Simulation summary

Task: estimate the optB88-vdW result for MgZnO₂ (Cm).
Answer: excess enthalpy over a mechanical mixture of P63mc ZnO and P63mc MgO -17.82 meV atom⁻¹